Calculated properties

| crystal | symmetry | theory | mean atomic volume [Å³/atom] |
|---|---|---|---|
| calcium lanthanum sulfide (CaLaS2) | #166 | LDA | 22.8 |